| Crystal | Symmetry | System | Method | Average Co–F nearest-neighbor distance [Å] | Average Mg–F nearest-neighbor distance [Å] |
|---|---|---|---|---|---|
| BaMg₀.₂₅Co₀.₇₅F₄ | Cc | random solid solution | r2SCAN+U | 2.05 | 2.00 |